First-principles data

crystal	symmetry	functional	ε<sub>1</sub> at 633 nm	ε<sub>2</sub> at 633 nm
monoclinic Sc<sub>4</sub>SbTe<sub>2</sub>Se	P2/m	r2SCAN	3.4	7.2